the gas-phase dissociation SiCl2(OMe2)⁻ (in loosely held pieces) → SiCl2⁻ + Me2O / ωB97M-V//ωB97X-D3(BJ) (remark: not checked against measurements) / E_diss at 0 K: 0.26 eV
gas-phase fragmentation of CuCl(PF3)⁺ to Cl⁺ and neutral Cu(PF3) / ωB97M-V//ωB97X-D3(BJ) (remark: not checked against measurements; the double hybrid and the other functionals disagree) / E_diss at 0 K: 8.07 eV
the gas-phase dissociation Zr(MeCp)⁻ → Zr⁻ + MeCp / ωB97M-V//ωB97X-D3(BJ) (remark: not checked against measurements; spin-contaminated; an atom's spin-orbit lowering may be too small) / E_diss at 0 K: 4.24 eV
the gas-phase dissociation BH2Et⁺ → BHEt⁺ + H / ωB97M-V//ωB97X-D3(BJ) (remark: not checked against measurements) / E_diss at 0 K: 1.06 eV